Simulation summary

crystal  space group  case  theory  remark  E$_{form}$ [eV]
RuPt4  I4/mmm  neutral Pt-on-Ru antisite, 25-atom cell, Pt-rich  DFT (PBEsol)  doubtful: it includes the strain energy of another functional's geometry  0.10
tetragonal ordered Ge$_{0.5}$Si$_{0.5}$O$_{2}$  P$\bar{4}$2$_{1}$m  neutral vacant Ge site (VGe), 24-atom cell, from the pure elements  DFT (PBE)  doubtful: it includes the strain energy of another functional's geometry  10.26
orthorhombic NbMoN$_{2}$  Pmm2  neutral Nb-on-Mo antisite (NbMo), 32-atom cell, from the pure elements  DFT (PBE)  -  -1.66
rock salt stannous telluride  Fm$\bar{3}$m  neutral vacant Te site (VTe), 32-atom cell, Te-rich  DFT (PBE)  doubtful: it includes the strain energy of another functional's geometry  1.50
rhombohedral Cd$_{3}$Hg$_{2}$S$_{3}$Se$_{2}$  R3m  neutral Hg-on-Se antisite (HgSe) (next to 4 Hg), 40-atom cell, from the pure elements  SevenNet-0+D3(BJ) (machine-learned potential)  -  1.01
tetragonal ordered Mg$_{0.5}$Zn$_{0.5}$Ag$_{3}$  P4/mmm  neutral vacant Ag site (VAg) (next to 8 Ag and 4 Zn), 32-atom cell, from the pure elements  MACE-MPA-0 (machine-learned potential)  -  0.64
cubic SrPt$_{2}$  Fd$\bar{3}$m  neutral vacant Pt site (VPt), 24-atom cell, Pt-rich  MACE-MPA-0 (machine-learned potential)  -  2.10
cubic ordered Hf$_{0.5}$Zr$_{0.5}$Mo$_{2}$  F$\bar{4}$3m  neutral vacant Mo site (VMo), 24-atom cell, from the pure elements  DFT (PBEsol)  -  3.43
orthorhombic VMoB$_{4}$  Pmmm  neutral vanadium-on-Mo antisite, 24-atom cell, from the pure elements  DFT-LDA  doubtful: it includes the strain energy of another functional's geometry  -1.35
Si2CGe  P-4m2  neutral Si-on-C antisite, 32-atom cell, from the pure elements  DFT (PBE)  doubtful: it includes the strain energy of another functional's geometry  -0.21
orthorhombic ordered Zr$_{0.5}$Ti$_{0.5}$H  Pmmm  neutral H interstitial (H$_{\mathrm{i}}$), 32-atom cell, from the pure elements  SevenNet-l3i5 (machine-learned potential)  -  -0.68
rhombohedral MgSiO$_{3}$ (magnesium metasilicate)  R3c  neutral vacant Mg site (VMg), 40-atom cell, from the pure elements  DFT (PBEsol)  -  8.25
rhombohedral CuRh$_{2}$N$_{2}$Cl$_{2}$  R3m  neutral Rh-on-Cu antisite (RhCu) (3-fold site), 28-atom cell, from the pure elements  AM05  doubtful: it includes the strain energy of another functional's geometry  0.34
rhombohedral KPd$_{2}$O$_{3}$  R$\bar{3}$m  neutral vacant O site (VO), 24-atom cell, from the pure elements  vdW-DF-C09  doubtful: it includes the strain energy of another functional's geometry  2.67
monoclinic NaInW$_{2}$O$_{8}$ (sodium indium double tungstate)  P2  neutral vacant W site (VW) (4-fold site), 24-atom cell, from the pure elements  r2SCAN meta-GGA  -  13.24
trigonal Hf$_{2}$TiCN$_{2}$  P3m1  neutral vacant N site (VN) (next to 6 Hf), 24-atom cell, from the pure elements  DFT (PBE)  doubtful: it includes the strain energy of another functional's geometry  3.61
tetragonal ordered Ta$_{0.5}$Nb$_{0.5}$Te$_{4}$  P422  neutral vacant Nb site (VNb), 40-atom cell, from the pure elements  PET-OMAD-S (machine-learned potential)  -  2.12
GeSi3  Amm2  neutral Si vacancy (next to 4 Si), under +0.75% of biaxial strain in the (11-20) plane, 32-atom cell, Ge-rich  DFT (PBE)  doubtful: it includes the strain energy of another functional's geometry  3.13
TiSSe  -  neutral S-on-Se antisite (SSe) in a sheet, 36-atom cell, from the pure elements  PET-MAD-S 1.6 (machine-learned potential)  -  -0.34
RuRhAl2  P4/mmm  neutral Ru vacancy, 32-atom cell, from the pure elements  revTPSS  doubtful: it includes the strain energy of another functional's geometry  2.09
tetragonal SiC (carborundum)  I$\bar{4}$m2  neutral Li interstitial (Li$_{\mathrm{i}}$), under +1% of biaxial strain in the (001) plane, 32-atom cell, Si-rich  AM05  doubtful: it includes the strain energy of another functional's geometry  1.58
rhombohedral ordered Mg$_{0.5}$Hg$_{0.5}$Te  R3m  neutral vacant Mg site (VMg), 28-atom cell, from the pure elements  r2SCAN meta-GGA  -  3.87
triclinic ordered Sb$_{2}$S$_{0.5}$Te$_{2.5}$  P1  neutral Sb interstitial (Sb$_{\mathrm{i}}$), 30-atom cell, from the pure elements  PBE+D3(BJ)  -  1.48
NbRu2Al  Fm-3m  neutral Nb vacancy, 32-atom cell, from the pure elements  DFT (PBEsol)  doubtful: it includes the strain energy of another functional's geometry  4.84
trigonal Sn$_{2}$GeSeTe$_{2}$  P3m1  neutral vacant Ge site (VGe), 24-atom cell, from the pure elements  r2SCAN meta-GGA  -  0.11
MgI2  -  neutral Mg-on-I antisite in a sheet, 36-atom cell, I-rich  PET-OMat-S (machine-learned potential)  -  7.11
Mo3ReS8  Pmm2  neutral Mo vacancy (site 3 of 3), 24-atom cell, from the pure elements  DFT-LDA  doubtful: it includes the strain energy of another functional's geometry  6.76
rhombohedral Sn$_{4}$As$_{3}$  R$\bar{3}$m  neutral vacant Sn site (VSn) (3-fold site), 28-atom cell, Sn-rich  PET-OMAD-S (machine-learned potential)  -  1.06
hexagonal NbWS$_{4}$  P$\bar{6}$m2  neutral W-on-Nb antisite (WNb), 24-atom cell, from the pure elements  optB88-vdW  doubtful: it includes the strain energy of another functional's geometry  0.61
orthorhombic HfNbC$_{2}$  Pmmn  neutral vacant Nb site (VNb), 32-atom cell, from the pure elements  PET-OMAD-S (machine-learned potential)  -  6.63
tetragonal tungsten silicide  -  neutral Si-on-W antisite (SiW), 27-atom cell, Si-rich  DFT-LDA  -  3.37
trigonal ordered Hf$_{0.75}$Zr$_{0.25}$S$_{2}$  P$\bar{3}$m1  neutral H interstitial (H$_{\mathrm{i}}$), 36-atom cell, from the pure elements  DFT (PBE)  doubtful: it includes the strain energy of another functional's geometry  0.88